## wurtzite aluminum nitride in P63mc, hexagonal, substitutional scandium on the aluminum site neighboring substitutional carbon on the nitrogen site, charge 0, spin 1/2, about C3v symmetry, nucleus: Al with 4 N at 1.88 to 1.89 Å, 4.24 Å from the atom with the most spin, mean of 6 alike
DD-PBE0 on HSE06 geometries results
quadrupole coupling eQVzz/h of ²⁷Al: 1.40 MHz
net spin on the atom (in its Voronoi cell): 0.002 electrons

## alpha-Al2O3 in R-3c, N on O's site next to Si on Al's site, charge -1, spin 1/2, about C1 symmetry, nucleus: Al with 6 O at 1.84 to 1.97 Å, 3.34 Å from the atom with the most spin
DD-PBE0 on HSE06 geometries results
remark: this charge is never the stable one
quadrupole coupling eQVzz/h of ²⁷Al: 2.32 MHz
net spin on the atom (in its Voronoi cell): 0.006 electrons